Simulation summary

DD-PBE0 on HSE06 geometries gives the Ge–vacancy pair in cubic diamond (C) (charge 0, spin 1, about D3d symmetry, nucleus: Ge with 6 C at 2.02 to 2.03 Å, part of the defect, 2.02 Å from the atom with the most spin) (remark: the isotropic part lacks core polarization) an isotropic ⁷³Ge hyperfine constant of 49.4 MHz and a ⁷³Ge anisotropic hf coupling A_aniso (A∥ = A_iso + 2A_aniso) of -0.85 MHz.
CCSD(T)//ωB97X-D3(BJ) gives the gas-phase dissociation Mo(PhEt) → Mo + PhEt (PhEt: ethylbenzene) (remark: not checked against measurements; some of this molecule's thresholds have a large triples correction) a BDE at 0 K of 1.37 eV.
r²SCAN molecular dynamics predicts that the recoil ejection of HfBr from the surface of hydroxylated m-HfO2(-111) (terminal OH: 2.3 nm⁻², bridging OH: 2.3 nm⁻²) with 3.1 nm⁻² Br replacing OH (outward-normal kick to the whole HfBr group incl. shared ligands, 5 Hf-O, 1 Hf-Br and 1 Br-Hf bonds to the surface, Hf 2.05 Å below the highest atom, 1.31 nm² cell, 0 K, one trajectory, 23.82 eV recoil) has an increase in potential energy at t = 127.3 fs of 14.73 eV, an increase in potential energy at t = 182.8 fs of 14.48 eV, an increase in potential energy at t = 238.3 fs of 15.39 eV and an increase in potential energy at t = 284.8 fs of 14.90 eV.
ωB97M-V/C-PCM//B3LYP-D4 predicts that the aqueous cleavage of the Si-O bond of Si(OSiH3)2(O⁻)-OSiH3 (a cluster model of SiO2 in an alkali) by acid hydrolysis with H3O⁺ (3 added explicit waters, c(etchant) = 1 mol/L, along the associative path) (remark: this method missed its lab check; in ωB97M-V/SMD it lies below a neighboring minimum, so is no barrier from that side) has a G_rel of the 1st TS (forming Si–O bond, 25 °C, zero at separated reactants) of -43.7 kJ/mol, a Gibbs energy ΔG of transition state 2 (transfer of hydrogen) relative to the infinitely separated reactants at 25 °C of -18.0 kJ/mol and a Gibbs free energy of TS3 (H transfer) relative to the separated reactants at 25 °C of -21.8 kJ/mol.